Calculated properties

Compound & Space group & Method & Result \\
\hline
U$_2$Ni$_2$Sn & P4/mbm & r²SCAN & theoretical density 12.02 g cm⁻³; decomposition energy (negative if stable) 67 meV/atom; cohesive energy per atom 4.97 eV/atom; DOS at the Fermi level 0.80 per eV per atom \\
KAg7(P2O7)4 & C2 & r²SCAN & theoretical density 4.40 g cm⁻³; decomposition energy (negative if stable) 33 meV/atom; cohesive energy per atom 4.52 eV/atom \\